formula & symmetry & system & functional & remark & result \\
\hline
triclinic ordered Cs$_{0.5}$Rb$_{0.25}$K$_{0.25}$CdSb$_{0.5}$As$_{0.5}$ & No. 1 & - & HSE06 hybrid DFT & - & mean distance from K to its 8 nearest neighbours 3.563 Å \\
tetragonal Y$_{3}$RuNi$_{2}$ & No. 123 & (101) surface, 12.7 Å thin film & r2SCAN meta-GGA & - & calculated band gap 0.00 eV \\
tetragonal Mg$_{4}$ZrAg$_{5}$ & No. 123 & - & GAM & - & density of states within about 0.2 eV of the Fermi level 0.502 states/eV per atom \\
In2Si2O7 & Fd-3m & Li substituting for Si, 1 in 8 & r²SCAN+rVV10 & - & net spin moment of the cell 3 μB; largest spin moment on one atom 0.245 μB \\
trigonal ordered AlAs$_{0.25}$Sb$_{0.75}$ & No. 156 & neutral Sb-on-As antisite defect, 72-atom simulation cell, with respect to the elemental phases & DFT (PBEsol) & - & formation energy 0.39 eV \\
orthorhombic MgZn$_{2}$S$_{2}$Te & No. 44 & (100) surface, 4.0 Å thin film & r²SCAN+D4 & - & surface energy 0.41 J/m² \\
monoclinic TaPt$_{3}$Ni & No. 15 & (001) surface, 8.9 Å thin film & r2SCAN meta-GGA & - & work function 5.16 eV \\
tetragonal Yb$_{2}$Pd$_{2}$In & No. 127 & Mg substituting for In, site fraction 1/6 & r2SCAN meta-GGA & - & lattice constant a 7.488 Å; lattice constant c 3.884 Å; mean distance from the doped site to its 4 nearest neighbours 2.892 Å; change in volume per atom 0.103 % \\
rhombohedral ZrP (zirconium monophosphide) & No. 160 & S substituting for P (site 2 of 2), site fraction 1/14 & DFT (PBEsol) & - & substitution energy -0.40 eV \\
HfTa2Al2 & P4/mbm & (101) surface, 10.8 Å film & r2SCAN meta-GGA & - & work function 3.89 eV \\
rhombohedral ordered InP$_{0.875}$Sb$_{0.125}$ & No. 160 & neutral Sb-on-P antisite defect (site 6 of 7), 48-atom simulation cell, with respect to the elemental phases & AM05 & doubtful: it includes the strain energy of another functional's geometry & formation energy 0.39 eV \\
HfCu$_{2}$In & - & (110) thin film, approx. thickness 9 Å, Co instead of the outermost Cu & DFT (PBEsol) & doubtful & net magnetic moment 0.03 μB per atom \\